Simulation summary

- BaCdSb2 (Imm2): r²SCAN+rVV10 cell volume per atom 32 Å³/atom
- monoclinic (C₂H₈N)₂(Br₂)Br₂ (C2/m): r²SCAN+rVV10 static relative permittivity 9
- cubic VMn₂P (Fm3̄m): r2SCAN E-modulus 360 GPa
- orthorhombic AcSb₂ (Cmce): r²SCAN+rVV10 formation enthalpy -1.0 eV per atom
- tetragonal Ca₃Fe₂O₅Br₂ (I4/mmm): r²SCAN+U cell volume per atom 16 Å³/atom
- triclinic Li₂NiFeO₄ (P1̄): r2SCAN net magnetization 0.0 μ_B/atom
- tetragonal Mn₂C (I4₁/amd): r2SCAN formation enthalpy 0.0 eV per atom
- trigonal Hf₃Cu₂P₄ (P3̄m1): r2SCAN ρ_calc 8.70 g/cm^3, signed distance to the hull of all other phases (positive above) 36 meV per atom, E_coh 5.49 eV per atom, electronic DOS g(EF) 0.23 per eV per atom